First-principles data

compound & symmetry & case & method & remark & result \\
\hline
the gas-phase reaction [InH3]2 → 2 InH3 & - & - & CCSD(T)//PBE0-D3(BJ) & not checked against measurements & dissociation enthalpy at 298 K 97.3 kJ/mol \\
amorphous Si3N4 slab terminated by NH2 (4.3 nm⁻²) and NH (4.3 nm⁻²) & - & O atom (in C4H8O; bonded to C, and to Si of the surface) of reacted butanal (inserted into a surface Si-N bond), surface concentration Γ = 0.86 nm⁻² & r2SCAN on r2SCAN+rVV10 geometries & one small patch, and a learned potential made the glass; the surface is metastable, as it has a lower form; other products may be lower & Bader charge of O (ground state) -1.41 e; Bader charge of O (with the core hole, counting its charge) -0.82 e; adsorbate's gain of Bader electrons with the core hole (which overstates the charge transfer) 0.32 \\
a-In-Ga-O (In:Ga = 1:1) containing an F_i defect & - & fluoride site in the -1 state, F–cation distances 1.82 Å (Ga) and 2.42 Å (In), E_F at the CB edge, ref. ½F2 & HSE06 (relaxed in HSE06) & a learned potential made the glass; not checked against measurements; one site in one model; includes a lasting rearrangement of the glass & formation energy (charge -1) -3.05 eV \\
the second intermediate in the aqueous cleavage of the B-O bond of BF2-OSi(OH)3 (a cluster model of borosilicate glass) by water & - & 3 further explicit waters, in pure water, associative path; at this point: adduct & ωB97M-V/SMD//B3LYP-D4 & - & B-O Wiberg bond order (bond to the leaving group) 0.58; intrinsic atomic orbital charge on the central B 1.03 e; intrinsic atomic orbital charge on the leaving O -0.79 e \\
F⁺ fragment ion production via e⁻ + SF3Cl → SF2Cl + F⁺ + 2e⁻ in the gas phase & - & - & CCSD(T)//ωB97X-D3(BJ) & not checked against measurements & thermochemical threshold energy at 0 K 21.09 eV \\
Si–Si scission by F⁻(aq) at SiF2-Si in a Si(100) cluster model (edge site, H-terminated Si10 cage) & - & explicit solvation by 3 further H2O, 1 mol dm⁻³ etchant, by an associative mechanism & ωB97M-V/SMD//B3LYP-D4 & this method missed its lab check & Gibbs energy barrier at 25 °C (largest rise from the reactants or any minimum reached first) 42.3 kJ/mol; log10 of the Eyring rate per bond in s⁻¹ (25 °C, 1 mol/L of etchant) 5.4 \\
cleavage of the Si–N bond of the silicon nitride cluster model Si(NHSiH3)2(OH)-NHSiH3 by H3PO4 in aqueous solution & - & explicit solvation by 3 further H2O, 1 mol dm⁻³ etchant, by an associative mechanism & ωB97M-V/SMD//B3LYP-D4 & this method missed its lab check; the vibrations don't confirm a saddle; ωB97M-V's Si-N barriers are far below those from measured etch rates & Gibbs energy barrier at 25 °C (largest rise from the reactants or any minimum reached first) 43.0 kJ/mol; log10 of the Eyring rate per bond in s⁻¹ (25 °C, 1 mol/L of etchant) 5.3; log10 of the second-order Eyring rate constant per bond in L mol⁻¹ s⁻¹ (25 °C, dilute limit) 5.3 \\
TiC & Fm-3m & vacancy-assisted Si migration, substituting for Ti, as a complex with a vacant Ti site & RPBE on r2SCAN geometries & not checked against measurements; an upper bound; a lower path may be missing; activation energies built on it missed their lab check & migration barrier (in all three dimensions) 4.63 eV; top of the highest hop in which the guest moves (above the lowest guest-vacancy pair) 3.65 eV \\
non-crystalline SiO2 of normal mass density from a bond-switching simulation & - & one triplet O2 molecule, at one cell's bottleneck, in a ring of 9 Si and 9 O atoms, centred 1.98 Å from the nearest atom of the undisturbed glass, closest contact O to O 2.49 Å, at the transition state & r2SCAN+rVV10 & the glass is a bond-switching model; the search can miss sites where the gas takes an electron or reacts & Bader charge of the molecule -0.03 e; share of the free molecule's spin that stays on it 0.98; bond length in the molecule 1.225 Å; largest displacement of an atom of the glass 0.50 Å; strain energy of the glass 0.42 eV \\
4H-SiC & P63mc & interstitial N, 4H polytype, charge 0, spin 1/2, about Cs symmetry, nucleus: Si with 4 C at 1.79 to 1.88 Å, 1.79 Å from the atom with the most spin, mean of 2 alike & HSE & the isotropic part lacks core polarization & principal ²⁹Si hyperfine value (smallest in size) 34.1 MHz; principal ²⁹Si hyperfine value (middle in size) 34.6 MHz; principal ²⁹Si hyperfine value (largest in size) 37.2 MHz \\
Si(001) with an overlayer of SiO2 (model 2) & - & O atom (bonded to 2 Si at 1.62 to 1.63 Å with an angle of 149°; 3.3 Å from the defect's centre; 0.6 Å into the amorphous SiO2 from the interface) at a Si dangling bond (backed by three Si, a centre of the Pb family) (charge 0; spin moment 1 μB; 1.1 Å into the Si from the interface) in a stack & HSE06 ΔSCF & atoms' shifts narrowly missed their lab check; one small model of the interface; the mean of any spin-split line & core-level O 1s binding-energy shift (relative to the mean line inside the amorphous SiO2 without the defect) -1.05 eV \\
Al(CH3)3Cl(a) → Al(CH3)2Cl(a) + CH3(a), RhAl(110), Al/Rh termination & - & - & harmonic transition-state theory on r2SCAN+rVV10//rev-vdW-DF2 & the same calculation in rev-vdW-DF2 missed its lab check on barriers & log10 of the backward rate constant in s⁻¹ (300 °C, per site at unit coverages) 4.3 \\
Ru(0001), with a quarter layer of O in hcp hollows (2×2), after adsorbing 7.9 Cl per nm² & - & reaction 1/2 Cl2(g) → Cl(surface), 1.01 nm² cell & r2SCAN+rVV10 & this method missed its lab check & mean reaction energy (from zero up to this coverage) -2.10 eV; mean reaction energy (from 4.0 per nm² up to this coverage) -1.83 eV \\
OH-terminated m-HfO2(-111) (terminal OH: 2.3 nm⁻², bridging OH: 2.3 nm⁻²) & - & C atom (in C12H14Hf; bonded to 3 H and C; 2.4 Å above the adsorbate-free surface's top heavy atom) of the adsorbed product of the step O-H* + O-Hf(MeCp)2(OMe)* → (O)2Hf(MeCp)2* + MeOH (earlier: Hf(MeCp)2Me(OMe) binds at O-H and loses Me as CH4), surface concentration Γ = 0.76 nm⁻² & r2SCAN on r2SCAN+rVV10 geometries & the product may have lower forms & Bader charge of C (ground state) 0.01 e; Bader charge of C (with the core hole, counting its charge) -1.11 e; adsorbate's gain of Bader electrons with the core hole (which overstates the charge transfer) 0.10 \\
wurtzite AlN with La on 16.7% of the cation sites, with the dopants confined to every second basal plane & - & stress-free, Al40La8N48 cell, single domain & GGA-PBEsol & not checked against measurements & piezoelectric constant e33 1.25 C/m²; piezoelectric constant e31 -0.52 C/m²; piezoelectric constant e15 -0.57 C/m²; piezoelectric constant e31,f of a clamped film -0.94 C/m² \\
rs-GaN with 12.5% Hf and 4.17% charge-compensating vacancies on the cation sites & - & fully relaxed Ga40Hf6N48 supercell, one special quasi-random structure & GGA-PBEsol & the same calculation in r2SCAN+rVV10 missed its lab check & energy relative to the wurtzite phase 548.2 meV per formula unit \\
a-Al2O3 (7.2 OH/nm²) & - & surface O atom (bonded to 3 Al; accepting an H bond from O; 2.9 Å below the adsorbate-free surface's top heavy atom) beside intact adsorbed SiMeCl3, surface concentration Γ = 0.90 nm⁻² & HSE06 ΔSCF on r2SCAN+rVV10 geometries & its lab check passed, but had no case like this; one small patch, and a learned potential made the glass; the surface is metastable, as it has a lower form; at best metastable, as a reacted form is lower; a bond of the surface opens & core-level O 1s binding energy (from the vacuum level of the adsorbate-free surface, calibrated to one measured line) 535.93 eV; core-level O 1s binding-energy shift (relative to the substrate's own line) -0.06 eV \\
HfAl3 & I4/mmm & interstitial Cl, Al3Ti-type structure & PBEsol + defect scattering theory & not checked against measurements; a host atom left its site as it relaxed & residual resistivity in the dilute limit (averaged over directions) 23.2 μΩ cm per at.% \\
SiGe (F-43m) with Bi on 3.7% of the Ge sites (8.7×10²⁰ cm⁻³) & - & ordered alloy, periodic array of neutral dopants, at the undoped r2SCAN lattice, no spin-orbit coupling & HSE06 on r2SCAN geometries & this method missed its lab check & Fermi level above the valence band edge 1.284 eV; optical effective mass of the electrons 0.363 m_e; unscreened plasma energy 1.82 eV \\
the gas-phase reaction cyclo[C(CH3)(SiH3)CHCHCHCH] → cyclo[CH(CH3)CHCHCHCH] + SiH2 & - & - & transition-state theory on ωB97M(2)//ωB97M-V with Lindemann falloff & the same calculation in ωB97M-V missed its lab check on main-group rates & log10 of the rate constant in s⁻¹ (300 °C, in 100 Pa of N2) -12.4 \\
electron-attachment-induced fragmentation of vapor-phase ZrHF3 into ZrHF2⁻ and neutral F & - & - & B2GP-PLYP-D3(BJ)//ωB97X-D3(BJ) & not checked against measurements & thermochemical threshold energy at 0 K 6.02 eV \\
SiO2 on Si0.75Ge0.25(001) strained to Si & - & Si dangling bond (backed by two Si and one Ge, a model of the Pb1 centre) near the interface, 1.0 Å into the Si0.75Ge0.25 from interface 1, total charge 0, reaction: Si-H + HF → Si-F + H2 & r²SCAN & one path at one site in one model; the reactants have a lower arrangement; the products have a lower arrangement; only H's modes are counted; not checked against measurements & zero-point correction to the forward barrier (with hydrogen) -0.103 eV; zero-point correction to the forward barrier (with deuterium) -0.073 eV; zero-point correction to the reverse barrier (with hydrogen) -0.027 eV; zero-point correction to the reverse barrier (with deuterium) -0.019 eV; zero-point correction to the reaction energy (with hydrogen) -0.075 eV; zero-point correction to the reaction energy (with deuterium) -0.053 eV \\
a single Rh adatom on Rh(111) with Mo in a quarter of its top layer & - & - & GGA-PBEsol & the added element's arrangement is assumed & distance to the nearest Rh atom (at the easiest hop's saddle) 2.41 Å; height above the clean surface's outermost atom (at the easiest hop's saddle) 1.92 Å; Bader charge (at the easiest hop's saddle) -0.06 e; magnitude of its Hirshfeld spin moment (at the easiest hop's saddle) 0.00 μB \\
vdW stack of 6 WSe2 monolayers in AbA/BcB/CaC/AbA/BcB/CaC registry & - & site letters run upward through the stack, cations lowercase and anions uppercase & DFT-LDA & not checked against measurements & valence band maximum relative to the vacuum above -5.162 eV; conduction band minimum relative to the vacuum above -4.306 eV \\